* Al4P3As in P-4m2, [100] axis strained uniaxially by +0.8%: PET-OMat-S (machine-learned potential) average lattice thermal conductivity at 300 K 43.21 W/mK, κL perpendicular to c at 300 K 49.64 W/mK, lattice thermal conductivity in the c direction at 300 K 30.35 W/mK, directionally averaged lattice thermal conductivity at 300 K without isotope scattering 43.21 W/mK
* PtCdAg2 in P-6m2: PBEsol min. optical phonon freq. at Γ (imag. as negative) 43.86 cm-1, 300 K lattice-scattering resistivity along c 8.177 μΩ cm, conduction-electron mean free path at 300 K 20.68 nm